Computed values

1. TaMnNi3Rh3 in No. 38: r2SCAN+rVV10 (remark: doubtful: it includes the strain energy of another functional's geometry) formation energy referenced to the P4/mmm phases of TaMnRh6 and TaMnNi6 -9.891 meV per atom